1. HfO2 (Pca21), Mg on Hf's site next to a vacancy of O, charge +1, spin 1/2, on the O site with 3 Hf at a mean 2.10 Å, about C1 symmetry, nucleus: Hf with 7 O at 2.04 to 2.24 Å, 2.24 Å from the atom with the most spin: DFT-HSE06 (remark: this charge is never the stable one; the electron may be partly the host's own; the isotropic part lacks core polarization) ¹⁷⁷Hf principal hyperfine coupling constant (smallest in magnitude) -14.5 MHz, principal component of A(¹⁷⁷Hf) with the second-largest magnitude -15.6 MHz, hafnium-177 hyperfine interaction tensor eigenvalue farthest from zero -16.9 MHz